Computed values

We ran DFT-PBE on magnesium hafnium tantalum oxide (MgHfTa2O8) (C2, No. 5) and found that its shortest Mg nearest-neighbour distance is 2.100 Å and its longest Mg bond length in the first coordination shell is 2.267 Å.

We ran vdW-DF-cx on Cs2FI (R-3m) and found that its elastic constant C13 is 13.29 GPa, its elastic constant C33 is 29.67 GPa and its elastic constant C44 is 13.12 GPa.

We ran PBE+U on the Eu-Sn-Bi compound Eu2SnBi3 (P63/mmc, No. 194) and found that its lattice parameter a is 6.793 Å and its lattice parameter c is 10.35 Å.

We ran AM05 on hafnium titanium sulfide (Hf3TiS8) (P-4m2, No. 115) and found that its mh* (harmonic average over directions) is 0.277 mₑ.

We ran DFT-PBE on hafnium nitride (P63/mmc, No. 194) and found that its mean density of states in a window of roughly ±0.2 eV centred on EF is 0.354 states/eV per atom and its mean Fermi velocity ⟨vF⟩ is 5.757 10⁵ m/s.

When cesium gallium phosphide (Cs3GaP2) (C2/c, No. 15) is calculated with PBE0@PBE, the calculated Eg is 2.4 eV.

When a nanosheet of zirconium pentatelluride (+1.6% in-plane biaxial strain) is calculated with TPSS, the vacuum work function is 4.5 eV.

We ran DFT-PBEsol on GePtRuSi (Pmn21, No. 31) and found that its mean atomic volume is 15 A^3/atom.

When barium strontium zirconium oxide (BaSrZr2O6) (Cmmm, No. 65) is calculated with DFT-PBE, the ΔE relative to Amm2 is -1.34 meV/atom.

When MgPb2S2Se (P3m1, No. 156) is calculated with DFT-PBEsol, the calculated minimum vertical band gap is 0.731 eV.

When zirconium tantalum tungsten nitride (ZrTaWN3) (P3m1, No. 156) (P = 5 GPa) is calculated with DFT (r2SCAN), the mean density of states in a window of roughly ±0.2 eV centred on EF is 0.422 states/eV per atom.

When 2H-copper aluminum oxide (-3.6% (0001) biaxial strain) is calculated with DFT-PBEsol, the E(ε) − E(0) is 31.91 meV/atom and the average in-plane stress (σxx + σyy)/2 (tensile > 0) is -14.88 GPa.

When HfTiN2O (Cm) (+2.25% shear strain between [100] and [010]) is calculated with DFT-PBEsol (remark: doubtful: the cells may differ in a second way, such as a distortion that only some of them made, so their differences needn't come from the stated change), the electron effective mass m* is 1.94 mₑ.

When platinum cobalt silicide (PtCoSi2) (Pmc21, No. 26) (ε_[100] = +1.2%, uniaxial) is calculated with DFT-PBE, the mean atomic volume is 14 A^3/atom.

When Mg2SSe (P-4m2, No. 115) (-2% (001) biaxial strain) is calculated with GW (G0W0 from LDA), the calculated Eg is 4.0 eV.

We ran DFT-PBEsol on barium ruthenium tantalum oxide (Ba2RuTaO6) (Fm-3m, No. 225) and found that its heat of formation is -2.6 eV atom⁻¹.